{"formula": "Zr3Ni", "sg": "I-42m", "case": "(101) surface", "xc": "r²SCAN", "surface energy γ [J/m²]": 1.75}
{"formula": "ScYSrO4", "sg": "Pnma", "xc": "DD-RSH-CAM with spin-orbit coupling", "computed Eg^dir − Eg (DD-RSH-CAM) [eV]": 0.00}
{"formula": "Cd2Ti2N", "sg": "P-3m1", "xc": "r²SCAN", "mass density [g/cm³]": 7.18, "cohesive energy [eV per atom]": 4.17, "DOS at EF [per eV per atom]": 0.438}
{"formula": "Sr4AcAsSe4", "sg": "P21/m", "xc": "r2SCAN+rVV10", "E_form [eV per atom]": -2.24}